crystal; space group; functional; result
GaInS2SeTeZn; P1; r2SCAN; mean distance from S to its 3 nearest neighbours 2.389 Å
ordered CrSe0.25S1.75; Cm; rVV10; "mean distance from S to its 3 nearest neighbours 2.314 Å; mean distance from Se to its 3 nearest neighbours 2.444 Å"
Hf2ZrSnS8; C2/m; r2SCAN+rVV10; mean distance from S to its 3 nearest neighbours 2.560 Å
ordered SbTeSe0.75S0.25; P1; PBEsol; mean distance from S to its 3 nearest neighbours 2.676 Å